DFT results

r²SCAN ΔSCF run on melt-quenched amorphous InGaZnO4 (quench rate 270 K/ps), Zn atom (with a share of the trapped electrons; neighbours O at 1.93, 2.02 and 2.24 Å; nearest metal Zn at 2.42 Å; 3.48 Å from the defect) at interstitial H (charge -1; as a hydroxyl; nearest metals In at 2.7 Å, In at 2.8 Å, Ga at 3.2 Å, In at 3.5 Å and Zn at 3.5 Å) (remark: not checked against measurements; a learned potential made the glass; it may ionize in a larger cell; metals trap two of the electrons, and in HSE06 such forms are almost never as stable as charge +1; without the cell's charged background, about 0.2 eV higher per unit of positive charge) finished: Zn 2p binding energy relative to the average for zinc in the defect-free film = -0.21 eV